Calculated properties

crystal & system & method & remark & substitution energy [eV] \\
\hline
chalcopyrite silver aluminum telluride & silver-site arsenic (As_Ag), 1-in-8 replacement & rev-vdW-DF2 & doubtful: it includes the strain energy of another functional's geometry & 1.75 \\